{"formula": "4H-SiC", "sg": "P63mc", "case": "Tc on Si's site, 4H polytype, charge 0, spin 1/2, on the quasi-cubic site of Si, about C1 symmetry, nucleus: Si with 4 C at 1.87 to 1.89 Å, 3.12 Å from the atom with the most spin", "xc": "PBEsol on HSE06 geometries", "spin-up minus spin-down electron count in the atom's Voronoi cell [electrons]": 0.016}
{"formula": "m-HfO2", "case": "complex formed by a N-on-O substitution and a La-on-Hf substitution, charge -1, spin 1/2, on the O site with 4 Hf at a mean 2.20 Å, about C1 symmetry, nucleus: Hf with 6 O at 2.05 to 2.24 Å and 1 N at 2.24 Å, 2.24 Å from the atom with the most spin", "xc": "HSE06", "remark": "this charge is never the stable one", "spin-up minus spin-down electron count in the atom's Voronoi cell [electrons]": -0.005, "p-projected spin magnetization within the atom's PAW sphere [electrons]": -0.001, "d-projected spin magnetization within the atom's PAW sphere [electrons]": -0.006}